Computed values

gaseous OsI (name: osmium monoiodide) was studied in ωB97M-V//ωB97X-D3(BJ), where its electronic energy of the sextet relative to the quartet equals 0.20 eV.